Computed values

When Li on Zr's site in HfZrO4 [P21] (an ordered alloy) is calculated with HSE06 hybrid DFT, the nearest-neighbour Li–O distance, charge state -3 is 2.01 Å and the magnitude of the Li displacement from its lattice site for defect charge -3 is 0.31 Å.

We ran HSE06 hybrid DFT on Li_{Al} in rhombohedral perovskite AlLaO3 and found that its nearest-neighbour Li–O distance, charge state +2 is 1.80 Å, its magnitude of the Li displacement from its lattice site for defect charge +2 is 0.29 Å, its nearest-neighbour Li–O distance, charge state 0 is 1.84 Å, its magnitude of the Li displacement from its lattice site for defect charge 0 is 0.24 Å, its nearest-neighbour Li–O distance, charge state -2 is 2.01 Å and its magnitude of the Li displacement from its lattice site for defect charge -2 is 0.00 Å.